MnCoPt3 (space group Cmcm) / r²SCAN / modulus of the Mn atomic spin moment with SO coupling 3.88 μB / modulus of the Co atomic spin moment with SO coupling 2.14 μB